Calculations on vanadium substituting for silicon in 3C-silicon carbide (total magnetic moment 1 μB for q = 0 and 2 μB for q = -1) with HISS (remark: such values missed their lab check) yield a vertical optical emission energy, conduction band to defect, charge 0 before capture of 0.22 eV, a vertical photoionisation energy for electron release from charge state -1 of 1.06 eV, a vertical emission energy for radiative capture of a hole by the defect in charge state -1 of 1.69 eV and a vertical photoionization energy for hole emission from charge state 0 of 2.53 eV.
With DFT-r2SCAN, we obtain for nickel substituting for zirconium (Ni$_{\mathrm{Zr}}$) in baddeleyite (zirconia) (total magnetic moment 1 μB for q = -1 and 2 μB for q = -2) (remark: such energies were too low in their lab check) a vertical optical emission energy, conduction band to defect, charge -1 before capture of 1.90 eV and a vertical photoionisation energy for electron release from charge state -2 of 3.89 eV.
With DD-r²SCAN, we obtain for substitutional gallium adjacent to chromium in an interstitial position (Ga$_{\mathrm{Si}}$–Cr$_{\mathrm{i}}$) in Si (silicon) (total magnetic moment 4 μB for q = +1 and 5 μB for q = 0) (remark: such values missed their lab check) a vertical optical emission energy, conduction band to defect, charge +1 before capture of 0.84 eV, a vertical photoionisation energy for electron release from charge state 0 of 0.96 eV, a vertical emission energy for radiative capture of a hole by the defect in charge state 0 of 0.19 eV and a vertical photoionization energy for hole emission from charge state +1 of 0.31 eV.
Calculations on fluorine substituting for oxygen adjacent to a gallium monovacancy (F$_{\mathrm{O}}$–V$_{\mathrm{Ga}}$) in beta-gallium oxide [C2/m, No. 12] (mean bond lengths 1.84 Å to the 4 O neighbours of the Ga site and 1.91 Å to the 3 Ga neighbours of the O site, net magnetization 1 μB at charge -1 and 0 μB at charge -2, metastable configuration of charge -1) with HISS (remark: the host also self-traps holes; such values missed their lab check) yield a vertical emission energy for radiative capture of a hole by the defect in charge state -2 of 0.74 eV and a vertical photoionization energy for hole emission from charge state -1 of 3.70 eV.